Computed values

Calculations on a defect pair of Fe incorporated on the Ga sublattice and Cd incorporated on the Ga sublattice in wurtzite GaN (charge 0, spin 2, about C1 symmetry, nucleus: Cd with 4 N at 2.16 to 2.24 Å, part of the defect, 3.2 Å from the atom with the most spin) with PBEsol on HSE06 geometries (remark: the isotropic part lacks core polarization) yield a ¹¹¹Cd isotropic hyperfine coupling constant of -16.3 MHz and an axial hyperfine parameter b of ¹¹¹Cd (defined by A∥ = a + 2b) of -1.37 MHz.